Computed values

formula  symmetry  system  functional  result  experiment
Ti2AgZn  P4/mmm  -  MACE-MPA-0 (machine-learned potential)  elastic tensor component C44 78.90 GPa; Poisson's ratio (Voigt–Reuss–Hill average) 0.336; longitudinal wave velocity of the polycrystalline aggregate 5.076 km s⁻¹; transverse elastic wave velocity in the polycrystal 2.526 km s⁻¹; θD from elastic constants 331.5 K  -
In2TeSe  R3m  -  PET-OMAD-S+D3(BJ) (machine-learned potential)  elastic tensor component C44 13.10 GPa; Poisson's ratio (Voigt–Reuss–Hill average) 0.300  -
cubic ReO3  Pm-3m  -  r2SCAN  elastic tensor component C44 71.92 GPa; Poisson's ratio (Voigt–Reuss–Hill average) 0.283; longitudinal wave velocity of the polycrystalline aggregate 7.727 km s⁻¹; transverse elastic wave velocity in the polycrystal 4.253 km s⁻¹; θD from elastic constants 595.0 K  C44 68 GPa (ReO3 type, single crystal, 303 K, free vibration resonance), Poisson's ratio 0.212 (cubic, 300 K, Hill average from single-crystal elastic constants, ultrasonic pulse), Debye temperature 544 K (ReO3 type, single crystal, 78 K, from elastic constants)
In2Ga2SSe3  P3m1  -  PET-OMat-S+D3(BJ) (machine-learned potential)  elastic tensor component C44 9.19 GPa  -
wurtzite AlAs  P6_3mc  -  GFN1-xTB (tight binding)  elastic tensor component C44 22.04 GPa; Poisson's ratio (Voigt–Reuss–Hill average) 0.321; Vickers hardness predicted by an empirical model 4.141 GPa; longitudinal wave velocity of the polycrystalline aggregate 5.158 km s⁻¹; transverse elastic wave velocity in the polycrystal 2.651 km s⁻¹; θD from elastic constants 317.0 K  AlAs (F-43m): longitudinal speed of sound 5.7 km/s (approximate, derived from GaAs/AlAs superlattice line frequencies with elastic model, along growth axis, Raman folded acoustic phonons); AlAs (cubic, F-43m): Debye temperature 417 K (300 K); AlAs (zincblende, F-43m): Poisson's ratio 0.3, Vickers hardness 5 GPa
BeZnS2  P-6m2  -  MACE-MPA-0 (machine-learned potential)  elastic tensor component C44 31.71 GPa  -
HgCd4Te5  I-4  -  PET-OMat-S (machine-learned potential)  elastic tensor component C44 18.33 GPa; Poisson's ratio (Voigt–Reuss–Hill average) 0.333; longitudinal wave velocity of the polycrystalline aggregate 2.944 km s⁻¹; transverse elastic wave velocity in the polycrystal 1.473 km s⁻¹; θD from elastic constants 148.3 K  -
PbTiO2Se  P4/mmm  -  MACE-MPA-0 (machine-learned potential)  elastic tensor component C44 22.64 GPa; Poisson's ratio (Voigt–Reuss–Hill average) 0.283; longitudinal wave velocity of the polycrystalline aggregate 4.774 km s⁻¹; transverse elastic wave velocity in the polycrystal 2.627 km s⁻¹; θD from elastic constants 341.1 K  -
MnFePtNi5  P4/mmm  -  MACE-MPA-0 (machine-learned potential)  elastic tensor component C44 131.5 GPa; Poisson's ratio (Voigt–Reuss–Hill average) 0.282; longitudinal wave velocity of the polycrystalline aggregate 5.635 km s⁻¹; transverse elastic wave velocity in the polycrystal 3.106 km s⁻¹; θD from elastic constants 450.0 K  -
Mg2GeSiO6  R3  -  SevenNet-0+D3(BJ) (machine-learned potential)  elastic tensor component C44 83.08 GPa; Poisson's ratio (Voigt–Reuss–Hill average) 0.265; longitudinal wave velocity of the polycrystalline aggregate 8.478 km s⁻¹; transverse elastic wave velocity in the polycrystal 4.793 km s⁻¹; θD from elastic constants 752.8 K  -
TaSiC2  R3m  -  PET-OMat-S (machine-learned potential)  elastic tensor component C44 53.06 GPa; Poisson's ratio (Voigt–Reuss–Hill average) 0.302; longitudinal wave velocity of the polycrystalline aggregate 6.308 km s⁻¹; transverse elastic wave velocity in the polycrystal 3.357 km s⁻¹; θD from elastic constants 482.4 K  -
RuNiAl2  P4/mmm  -  PET-OMat-S (machine-learned potential)  elastic tensor component C44 104.7 GPa  -
La2Cu2Ag  P4/mbm  -  MACE-MPA-0 (machine-learned potential)  elastic tensor component C44 24.74 GPa; Poisson's ratio (Voigt–Reuss–Hill average) 0.344; longitudinal wave velocity of the polycrystalline aggregate 3.328 km s⁻¹; transverse elastic wave velocity in the polycrystal 1.625 km s⁻¹; θD from elastic constants 189.0 K  -
ordered Hg0.5Cd0.5S0.75Se0.25  P3m1  -  PBE+D3  elastic tensor component C44 11.42 GPa; Poisson's ratio (Voigt–Reuss–Hill average) 0.383; longitudinal wave velocity of the polycrystalline aggregate 3.400 km s⁻¹; transverse elastic wave velocity in the polycrystal 1.481 km s⁻¹; θD from elastic constants 166.7 K  -
chalcopyrite ZnSnAs2  -  -  SevenNet-l3i5 (machine-learned potential)  elastic tensor component C44 22.55 GPa; Poisson's ratio (Voigt–Reuss–Hill average) 0.340; longitudinal wave velocity of the polycrystalline aggregate 3.749 km s⁻¹; transverse elastic wave velocity in the polycrystal 1.847 km s⁻¹; θD from elastic constants 207.3 K  transverse speed of sound 2.49 km/s, Debye temperature 271 K (chalcopyrite, calorimetric, 0 K value, low-temperature specific heat)
Hg2Cd5S6Te  R3m  -  PBE+D3  elastic tensor component C44 11.31 GPa; Poisson's ratio (Voigt–Reuss–Hill average) 0.381; longitudinal wave velocity of the polycrystalline aggregate 3.567 km s⁻¹; transverse elastic wave velocity in the polycrystal 1.563 km s⁻¹; θD from elastic constants 175.2 K  -
CuGaBTe4  I-4  -  PET-OMAD-S (machine-learned potential)  elastic tensor component C44 25.02 GPa  -
K2TaSbO6  P4/mmm  -  PET-MAD-S 1.6 (machine-learned potential)  elastic tensor component C44 107.0 GPa; Poisson's ratio (Voigt–Reuss–Hill average) 0.209; longitudinal wave velocity of the polycrystalline aggregate 7.444 km s⁻¹; transverse elastic wave velocity in the polycrystal 4.517 km s⁻¹; θD from elastic constants 638.2 K  -
ordered Ta0.5Nb0.5O2  P-42_1m  -  MACE-MPA-0 (machine-learned potential)  elastic tensor component C44 69.15 GPa; Poisson's ratio (Voigt–Reuss–Hill average) 0.366; longitudinal wave velocity of the polycrystalline aggregate 6.710 km s⁻¹; transverse elastic wave velocity in the polycrystal 3.087 km s⁻¹; θD from elastic constants 450.8 K  -
ordered Hf0.5Ti1.5NbN3  P3m1  -  MACE-MPA-0 (machine-learned potential)  elastic tensor component C44 170.1 GPa  -
La2RuFeSi2  P-4m2  -  PET-OMat-S (machine-learned potential)  elastic tensor component C44 18.96 GPa  -
ScMoMnCo  P4mm  -  PET-OMat-S (machine-learned potential)  elastic tensor component C44 52.51 GPa; Poisson's ratio (Voigt–Reuss–Hill average) 0.294; longitudinal wave velocity of the polycrystalline aggregate 5.544 km s⁻¹; transverse elastic wave velocity in the polycrystal 2.992 km s⁻¹; θD from elastic constants 409.0 K  -
TaNb2C3  P-6m2  keeping the TaNb2N3 lattice  PET-OMat-S (machine-learned potential)  elastic tensor component C44 83.39 GPa  -
ordered Sc0.5In0.5N  R-3m  -  PET-MAD-S 1.6 (machine-learned potential)  elastic tensor component C44 106.9 GPa; Poisson's ratio (Voigt–Reuss–Hill average) 0.240; longitudinal wave velocity of the polycrystalline aggregate 7.465 km s⁻¹; transverse elastic wave velocity in the polycrystal 4.365 km s⁻¹; θD from elastic constants 631.4 K  -
PbGeSTe  R3m  -  PET-OMat-S (machine-learned potential)  elastic tensor component C44 16.71 GPa; Poisson's ratio (Voigt–Reuss–Hill average) 0.271; longitudinal wave velocity of the polycrystalline aggregate 2.825 km s⁻¹; transverse elastic wave velocity in the polycrystal 1.584 km s⁻¹; θD from elastic constants 172.4 K  -
In2AlAs3  I-4m2  -  PET-OMat-S (machine-learned potential)  elastic tensor component C44 38.30 GPa; Poisson's ratio (Voigt–Reuss–Hill average) 0.271; Vickers hardness predicted by an empirical model 4.393 GPa; longitudinal wave velocity of the polycrystalline aggregate 4.366 km s⁻¹; transverse elastic wave velocity in the polycrystal 2.447 km s⁻¹; θD from elastic constants 268.9 K  -
ordered Ga0.5Al0.5P  P-4m2  -  MACE-MPA-0+D3(BJ) (machine-learned potential)  elastic tensor component C44 57.46 GPa  -
Li2TaAsO6  R3  -  PET-OMat-S (machine-learned potential)  elastic tensor component C44 143.4 GPa; Poisson's ratio (Voigt–Reuss–Hill average) 0.191; longitudinal wave velocity of the polycrystalline aggregate 7.084 km s⁻¹; transverse elastic wave velocity in the polycrystal 4.377 km s⁻¹; θD from elastic constants 670.6 K  -
InAl2Bi3  P3m1  -  PET-MAD-S 1.6 (machine-learned potential)  elastic tensor component C44 19.41 GPa; Poisson's ratio (Voigt–Reuss–Hill average) 0.273; longitudinal wave velocity of the polycrystalline aggregate 3.354 km s⁻¹; transverse elastic wave velocity in the polycrystal 1.874 km s⁻¹; θD from elastic constants 191.3 K  -
ordered HgS0.5Te0.5  R3m  -  Stillinger-Weber (force field)  elastic tensor component C44 16.15 GPa; Poisson's ratio (Voigt–Reuss–Hill average) 0.356; longitudinal wave velocity of the polycrystalline aggregate 3.004 km s⁻¹; transverse elastic wave velocity in the polycrystal 1.418 km s⁻¹; θD from elastic constants 154.7 K  -
LaIn3Si2  P6/mmm  -  PET-OMAD-S (machine-learned potential)  elastic tensor component C44 6.30 GPa  -
GeSSe  P3m1  -  LDA  elastic tensor component C44 11.47 GPa  -